DFT results

(benzene)(1,3-cyclohexadiene)ruthenium adsorbed on bare W(110) (not dissociated, surface concentration 0.88E14 cm-2) was studied in vdW-DF2 (remark: partly dissociated, with a bond stretched by over 18%), where its shortest Ru-W bond length between adsorbate and surface equals 2.43 angstrom.